Calculated properties

We ran DFT (r2SCAN) on ordered ZnTe0.125Se0.875 (F-43m, no. 216) and found that its shear modulus is 29 GPa and its Young's modulus is 76 GPa.
When ErYAl2O6 (Pmc21, no. 26) is calculated with DFT (r2SCAN), the shear modulus is 127 GPa and the Young's modulus is 318 GPa.
When Sr3MgO (Pm-3m) is calculated with DFT (r2SCAN), the shear modulus is 19 GPa and the Young's modulus is 47 GPa.
We ran DFT (r2SCAN) on Y5ZrN6 (C2/m, no. 12) and found that its shear modulus is 138 GPa and its Young's modulus is 331 GPa.